Calculated properties

| Formula | Space group | Case | Theory | Remark | Result |
|---|---|---|---|---|---|
| trigonal Hf3Ti3Ge2Si | No. 157 | neutral Ti monovacancy, periodic cell with 27 atoms | r2SCAN+SOC | - | DOS within ~0.4 eV of EF 0.718 states/eV per atom |
| 1T-PtTe2 | - | Ta on the Pt site, sublattice concentration 1/9 | HSE06 | doubtful: it relaxed to a cell whose proportions differ from the given one's by over 8% | DOS within ~0.4 eV of EF 0.282 states/eV per atom |
| tetragonal Mg2Pt4AlSi3 | No. 115 | neutral Si-on-Mg antisite defect, periodic cell with 40 atoms | PBEsol | - | DOS within ~0.4 eV of EF 0.397 states/eV per atom |
| rhombohedral La2AsTe | No. 166 | neutral As monovacancy, periodic cell with 28 atoms | rMS-RPBEl | - | DOS within ~0.4 eV of EF 0.483 states/eV per atom |
| orthorhombic VNbO4 | No. 60 | - | PBEsol | - | DOS within ~0.4 eV of EF 0.379 states/eV per atom; spin polarisation of the electronic states near the Fermi level 59.76 %; largest atomic spin magnetic moment 1.345 μB |
| L12 Fe3Ge | - | Ni on the Fe site, sublattice concentration 1/24 | PBEsol | - | DOS within ~0.4 eV of EF 0.906 states/eV per atom; spin polarisation of the electronic states near the Fermi level -50.67 %; cell spin magnetic moment 47.78 μB; largest atomic spin magnetic moment 2.164 μB |
| trigonal Y3NiIn3Si2 | No. 157 | neutral Y-on-In antisite defect, periodic cell with 27 atoms | r2SCAN+SOC | - | DOS within ~0.4 eV of EF 0.460 states/eV per atom |
| cubic La6Al2O | No. 225 | neutral La monovacancy, periodic cell with 36 atoms | HSE06 | - | DOS within ~0.4 eV of EF 0.736 states/eV per atom |
| rhombohedral Ta2V3Mo | No. 166 | Zr on the vanadium site, sublattice concentration 1/12 | LDA | doubtful: the average over energy may be far from the value at the Fermi level itself, and can even change the other way | DOS within ~0.4 eV of EF 0.842 states/eV per atom |
| rhombohedral Y8Si3Te3Se | No. 166 | - | optPBE-vdW | - | DOS within ~0.4 eV of EF 0.406 states/eV per atom |
| cubic Sc4As3Se | No. 221 | - | LDA | - | DOS within ~0.4 eV of EF 0.256 states/eV per atom |
| tetragonal ZrCuGe | No. 139 | - | N12 | - | DOS within ~0.4 eV of EF 0.337 states/eV per atom |
| trigonal TiTaN | No. 156 | Zr on the Ti site, with 16.7% zirconium | optPBE-vdW | - | DOS within ~0.4 eV of EF 0.342 states/eV per atom |
| rhombohedral CoNi2Al4 | No. 166 | Fe on the Ni site, sublattice concentration 1/8 | HSEsol | - | DOS within ~0.4 eV of EF 0.240 states/eV per atom |
| post-perovskite CaIrO3 | - | - | HSE12s | - | DOS within ~0.4 eV of EF 0.245 states/eV per atom |
| NiAu4Cu2 | I4/mmm | neutral Au-on-Ni antisite, 28-atom cell | PBEsol | - | DOS within ~0.4 eV of EF 0.411 states/eV per atom |
| G-phase MnAl12 | - | Zn on the Al site, sublattice concentration 1/24 | r2SCAN+rVV10 | - | DOS within ~0.4 eV of EF 0.292 states/eV per atom |
| hexagonal CrSnO2 | No. 194 | - | vdW-DF2 | doubtful | DOS within ~0.4 eV of EF 0.165 states/eV per atom |
| monoclinic Hf3TaS2Se6 | No. 10 | neutral Se monovacancy (next to 1 Hf and 2 Ta), periodic cell with 36 atoms | vdW-DF-C09 | - | DOS within ~0.4 eV of EF 0.258 states/eV per atom |
| tetragonal Ir3Si | No. 140 | Zn on the Si site, sublattice concentration 1/8 | PBEsol | - | DOS within ~0.4 eV of EF 0.676 states/eV per atom |
| monoclinic TaSi7C8 | No. 8 | - | r2SCAN+SOC | - | DOS within ~0.4 eV of EF 0.142 states/eV per atom |
| HfPtPd2 | P4/mmm | neutral Hf-on-Pt antisite, 32-atom cell | r2SCAN | doubtful: the average over energy may be far from the value at the Fermi level itself, and can even change the other way | DOS within ~0.4 eV of EF 0.330 states/eV per atom |
| orthorhombic Ba6Au2Al | No. 69 | - | PBEsol | - | DOS within ~0.4 eV of EF 0.881 states/eV per atom |
| orthorhombic La3Ir4P4 | No. 71 | - | r2SCAN | - | DOS within ~0.4 eV of EF 0.353 states/eV per atom |
| orthorhombic WAu2 | No. 63 | - | r2SCAN | - | DOS within ~0.4 eV of EF 0.696 states/eV per atom |
| triclinic RhCo5Ni4 | No. 1 | - | HSEsol | - | DOS within ~0.4 eV of EF 0.338 states/eV per atom; spin polarisation of the electronic states near the Fermi level -43.06 %; largest atomic spin magnetic moment 2.210 μB |
| hexagonal ScZrPd4Ga2 | No. 187 | - | r2SCAN+SOC | - | DOS within ~0.4 eV of EF 0.536 states/eV per atom |
| Ti2PtCu | P4/mmm | neutral C interstitial, 32-atom cell | PBEsol | - | DOS within ~0.4 eV of EF 0.974 states/eV per atom |
| tetragonal In3S4 | No. 141 | Bi on the In site (4-fold site), sublattice concentration 1/12 | PBEsol | - | DOS within ~0.4 eV of EF 0.302 states/eV per atom |
| ZrTiTe4 | P2/m | neutral Te-on-Ti antisite, 24-atom cell | TM | - | DOS within ~0.4 eV of EF 0.412 states/eV per atom |
| TiRh3 | Pm-3m | Pd substituting for Rh, 1 in 24 | PBEsol | - | DOS within ~0.4 eV of EF 0.864 states/eV per atom |
| hexagonal Nb3Se4 | No. 176 | - | GFN1-xTB (tight binding) | - | DOS within ~0.4 eV of EF 0.994 states/eV per atom |